| compound | case | method | remark | shortest Al–Br bond length [Å] | largest bond length d(Al–Br) [Å] | shortest Al–N bond length to the surface [Å] | length of the longest bond from aluminum to surface nitrogen [Å] | vertical offset Δz from the highest non-H atom of the pre-adsorption surface [Å] |
|---|---|---|---|---|---|---|---|---|
| (10-10) surface of AlN with one NH2 group bound to each outermost aluminum atom and one hydrogen atom to each outermost nitrogen atom | Al atom (in AlBr2; bonded to 2 Br, and to 3 N of the surface) of the adsorbed product of the step N-H* + AlBr3 → N-AlBr2* + HBr, adsorbate coverage of 1.08 per nm² | r2SCAN+rVV10 | the product may have lower forms | 2.39 | 2.40 | 1.94 | 2.13 | 0.2 |